DFT results

Within r2SCAN+rVV10, the reaction [C6H5N]H* + SiH3(NiPr2) → [C6H5N]SiH3* + HNiPr2 (SiH3(NiPr2) = (diisopropylamino)silane) at a full inhibitor layer of aniline (bound by aniline → C6H6N* + ½ H2; 2.6 per nm²) on Mo (110), bare (supercell area of 1.54 nm²) (remark: an unconfirmed saddle) is found to have a reacting H-N distance at the transition state (shorter of two) of 1.03 Å, a longer reacting H–N bond distance at the saddle point of 2.49 Å, a reacting Si-N distance at the transition state (shorter of two) of 1.91 Å and a longer reacting Si–N bond distance at the saddle point of 2.47 Å.